Calculated properties

HfO2 on Ge(001), Ge atom (bonded to 3 Ge at 2.50 to 2.54 Å; 0.0 Å from the defect's centre; 0.2 Å into the Ge from the interface) at a Ge dangling bond (backed by three Ge) (charge -1; 0.2 Å into the Ge from the interface) in a stack; HSE (remark: one small model of the interface; includes a wider rearrangement of the stack); ground-state intrinsic atomic orbital (IAO) charge on the germanium atom -0.04 e
GeO2/Ge(001) stack (structure 2), Ge atom (bonded to 5 O at 1.78 to 1.88 Å; 1.9 Å from the defect's centre; 5.0 Å into the amorphous GeO2 from the interface) at an O dangling bond (backed by one Ge) (charge -1; 4.4 Å into the amorphous GeO2 from the interface) in a stack; HSE (remark: one small model of the interface); ground-state intrinsic atomic orbital (IAO) charge on the germanium atom 1.62 e